| Compound | Case | Method | Remark | Result |
|---|---|---|---|---|
| SiN:H (Si-rich, amorphous, H content 13 at.%, model Si52N56H16) | reaction Si-N + NH3 → Si-NH2 + H-N of one molecule with one Si-N bond, at one 1.83 Å bond picked for a low product, with the attacked Si bonded to 3 N and 1 Si, and the leaving N to 3 Si at angles of 114° and 125° to the bond | transition-state theory on r2SCAN+rVV10 | not checked against measurements; the glass is a bond-switching model; may be several orders of magnitude too high; no tunnelling or back reaction | intrinsic rate constant at 25 °C with the molecule in place at the bond (log10 of the value in s⁻¹) -6.4; log₁₀ k_eff (effective rate per bond in s⁻¹, equilibrium with 1 bar gas, 25 °C) -7.0 |
| ZrSiO4 with an amorphous structure | reaction Zr-O + H2O → Zr-OH + H-O of one molecule with one Zr-O bond, one typical bond, r = 2.12 Å, θ(Zr–O–Zr) = 109°/132° to it, nearest neighbors of attacked Zr: 7 O, of leaving O: 3 Zr | transition-state theory on r2SCAN+rVV10 | not checked against measurements; a learned potential made the glass; other bonds change too; may be several orders of magnitude too high; the search is unsure in glasses with a metal; includes the molecule's move from another atom, where it may react more easily; rough, as the saddle's unstable mode wasn't resolved; the attacked bond doesn't fully break; no tunnelling or back reaction | intrinsic rate constant at 25 °C with the molecule in place at the bond (log10 of the value in s⁻¹) -26.2 |
| amorphous SiO2 with one OH group to six Si (modelled as Si36O75H6) | reaction Si-OH + NH3 → Si-NH2 + H2O of one molecule with one Si-OH bond, at one 1.61 Å bond picked as typical, with the attacked Si bonded to 4 O, and the leaving O to 1 H and 1 Si at an angle of 119° to the bond | transition-state theory on r2SCAN+rVV10 | not checked against measurements; the glass is a bond-switching model; may be several orders of magnitude too high; no tunnelling or back reaction | intrinsic rate constant at 25 °C with the molecule in place at the bond (log10 of the value in s⁻¹) -14.3; log₁₀ k_eff (effective rate per bond in s⁻¹, equilibrium with 1 bar gas, 25 °C) -16.8 |
| migration of atomic nitrogen into the Al-terminated (001) face of θ-phase CuAl2 | 5.5 nitrogen adatoms per square nanometer (4 per cell), all left on the surface but the most weakly bound, which moves from its best surface site to its best buried site no deeper than 2.15 Å | r2SCAN+rVV10 + harmonic transition-state theory on rescaled rev-vdW-DF2 geometries and vibrations | not checked against measurements; the saddle leads to a state with a displaced host atom | common logarithm of the first-order rate constant (s⁻¹) at 200 °C -7.2; common logarithm of the first-order rate constant (s⁻¹) at 300 °C -3.7; common logarithm of the first-order rate constant (s⁻¹) at 400 °C -1.2 |
| B diffusion into the Cu(111) surface | B areal density 2.0 nm⁻², from the energetically preferred site in the top 2.15 Å to that 2.15–4.3 Å below the surface | rev-vdW-DF2 + harmonic transition-state theory | not checked against measurements | common logarithm of the first-order rate constant (s⁻¹) at 200 °C -0.4; common logarithm of the first-order rate constant (s⁻¹) at 300 °C 2.0; common logarithm of the first-order rate constant (s⁻¹) at 400 °C 3.6 |
| outward diffusion of B at the Al-terminated RuAl(100) surface | 1.4 B atoms/nm², from its most stable site 2.15 to 4.3 Å deep to that up to 2.15 Å deep | rev-vdW-DF2 + harmonic transition-state theory | not checked against measurements | common logarithm of the first-order rate constant (s⁻¹) at 200 °C 2.1; common logarithm of the first-order rate constant (s⁻¹) at 300 °C 4.0; common logarithm of the first-order rate constant (s⁻¹) at 400 °C 5.4 |
| SiO2 with an amorphous structure | reaction Si-O + HF → Si-F + H-O of one molecule with one Si-O bond, attack on Si bonded to 4 O, cleaving one typical 1.62 Å bond to O that bridges 2 Si at 128° | transition-state theory on r2SCAN+rVV10 | not checked against measurements; a learned potential made the glass; may be several orders of magnitude too high; no tunnelling or back reaction | intrinsic rate constant at 25 °C with the molecule in place at the bond (log10 of the value in s⁻¹) -8.0; log₁₀ k_eff (effective rate per bond in s⁻¹, equilibrium with 1 bar gas, 25 °C) -8.8 |
| p-OSG (SiCOH) with 2 CH3 per 3 Si (cell composition Si27C18O45H54) | reaction Si-CH3 + HF → Si-F + CH4 of one molecule with one Si-CH3 bond, one bond chosen as representative, 1.84 Å long, coordination 3 O + 1 C at the attacked Si and 3 H + 1 Si at the leaving C, angles to the bond at that C 110°, 111°, 112° | transition-state theory on r2SCAN+rVV10 | not checked against measurements; the glass is a bond-switching model; may be several orders of magnitude too high; no tunnelling or back reaction | intrinsic rate constant at 25 °C with the molecule in place at the bond (log10 of the value in s⁻¹) -18.9; log₁₀ k_eff (effective rate per bond in s⁻¹, equilibrium with 1 bar gas, 25 °C) -18.9 |
| gas-phase reaction SiH2F2 → SiF2 + H2 | - | transition-state theory on CCSD(T)//PBE0-D3(BJ) with Lindemann falloff | the same calculation in ωB97M-V missed its lab check on main-group rates | log10 of the rate constant in s⁻¹ at 300 °C in 100 Pa of N2 -19.1 |
| gas-phase reaction SiH3N(CH3)2 → HN(CH3)2 + SiH2 | - | transition-state theory on PBE0-D3(BJ) with Lindemann falloff | the same calculation in ωB97M-V missed its lab check on main-group rates; the saddle lies below the separated products | log10 of the rate constant in s⁻¹ at 300 °C in 100 Pa of N2 -10.6 |
| outward transport of hydrogen atoms at the Al3Ta (110) facet terminated by aluminum | the most weakly bound atom of an adsorbed layer of 10.0 H atoms/nm² (7 per cell), with the others left on the surface, from its most stable site 2.15 to 5 Å deep to that up to 2.15 Å deep, no tunneling | BEEF-vdW + harmonic transition-state theory on rescaled rev-vdW-DF2 geometries and vibrations | not checked against measurements; a lower route may have been missed | common logarithm of the first-order rate constant (s⁻¹) at 200 °C 3.2; common logarithm of the first-order rate constant (s⁻¹) at 300 °C 5.0; common logarithm of the first-order rate constant (s⁻¹) at 400 °C 6.2 |
| gas-phase reaction Al(CH3CH(CH2)CH3)3 → AlH(CH3CH(CH2)CH3)2 + CH3C(CH2)CH3 | - | transition-state theory on CCSD(T)//PBE0-D3(BJ) with Lindemann falloff | the same calculation in ωB97M-V missed its lab check on main-group rates | log10 of the rate constant in s⁻¹ at 300 °C in 100 Pa of N2 3.3 |
| the gas-phase reaction Al(CH3CH(CH2)CH3)2Br → Al(CH3CH(CH2)CH3)(CH3)Br + CH3CHCH2 | - | transition-state theory on ωB97M-V//PBE0-D3(BJ) with Lindemann falloff | this method missed its lab check on main-group rates | log10 of the rate constant in s⁻¹ at 300 °C in 100 Pa of N2 -0.9 |
| outward transport of carbon atoms at the TaSi2 (10-12) facet terminated by silicon | C coverage 1.0 nm⁻², lowest-energy subsurface site (depth ≤ 2.15 Å) → lowest-energy adsorption site | RPBE + harmonic transition-state theory on rescaled rev-vdW-DF2 geometries and vibrations | not checked against measurements | common logarithm of the first-order rate constant (s⁻¹) at 200 °C 7.4; common logarithm of the first-order rate constant (s⁻¹) at 300 °C 8.4; common logarithm of the first-order rate constant (s⁻¹) at 400 °C 9.1 |
| hydrogenated amorphous silicon carbonitride (SiCN:H) with 21% H (modelled as Si46N32C26H28) | reaction Si-N + HF → Si-F + H-N of one molecule with one Si-N bond, at one 1.81 Å bond picked for a low transition state, with the attacked Si bonded to 2 N and 2 C, and the leaving N to 3 Si at angles of 95° and 130° to the bond | transition-state theory on r2SCAN+rVV10 | not checked against measurements; the glass is a bond-switching model; this glass's gap and easiest reactions may be those of defects; may be several orders of magnitude too high; the highest of 2 saddles; no tunnelling or back reaction | intrinsic rate constant at 25 °C with the molecule in place at the bond (log10 of the value in s⁻¹) 9.6; log₁₀ k_eff (effective rate per bond in s⁻¹, equilibrium with 1 bar gas, 25 °C) 7.4 |
| gas-phase reaction Al(dmap)I2 → Al(CH3N(CH2)CH3)I2 + CH3CHO | dmap: 1-dimethylamino-2-propoxide | transition-state theory on ωB97M-V//PBE0-D3(BJ) with Lindemann falloff | this method missed its lab check on main-group rates; the saddle lies below the separated products | log10 of the rate constant in s⁻¹ at 300 °C in 100 Pa of N2 -9.7 |